Simulation summary

Q: What does PET-OMat-S (machine-learned potential) give for monoclinic LiHSe (lithium hydroselenide) (space group Cc) (remark: without LO-TO splitting)?
A: The highest zone-center phonon is 2297 cm-1.

Task: estimate the r2SCAN result for trigonal LaCuS2 (space group P3m1) (pressurized to 2 GPa) (remark: without LO-TO splitting).
Answer: highest zone-center phonon 334 cm-1

Task: estimate the PBEsol result for orthorhombic La2AlSi2 (space group Immm) (remark: without LO-TO splitting).
Answer: highest zone-center phonon 319 cm-1

Task: estimate the r2SCAN result for ScZrN2 (space group P4/mmm) (remark: without LO-TO splitting).
Answer: highest zone-center phonon 501 cm-1

Q: What does PBEsol give for hexagonal Mg2CoSn (space group P6_3/mmc) (uniaxial [11-20] strain of -2%) (remark: without LO-TO splitting)?
A: The highest zone-center phonon is 293 cm-1.

Q: What does HISS give for tetragonal ScPd2Si2 (space group I4/mmm) (remark: without LO-TO splitting)?
A: The highest zone-center phonon is 512 cm-1.

Task: estimate the LDA+SOC result for Cs2MgPbTe4 (space group I-42m) (remark: without LO-TO splitting).
Answer: highest zone-center phonon 237 cm-1

Task: estimate the PBEsol result for CaSnO3 (space group R-3) (remark: without LO-TO splitting).
Answer: highest zone-center phonon 601 cm-1